DFT results

formula, symmetry, system, theory, volume [Å³ per atom]
VSn3S6Se2, C2, -, DFT (PBEsol), 23.0
TaPt6Sn, P4/mmm, -3% biaxial strain in the (001) plane, PET-OMat-S (machine-learned potential), 16.0
Zr4NbGa3, I4/mmm, -, DFT (r2SCAN), 19.1
In4GaB2N7, Imm2, -, MACE-MPA-0 (machine-learned potential), 11.8